DFT results

rev-vdW-DF2 predicts that CH3C(O)CHC(CH2)O adsorbed on Ru(10-11) has a d_min(C–Ru), adsorbate C to surface Ru of 2.14 Å, a d_min(O–Ru), adsorbate O to surface Ru of 2.10 Å, a r_max(C–C), adsorbate-internal bonds of 1.51 Å and a length of the longest C-O bond within the adsorbed species of 1.37 Å.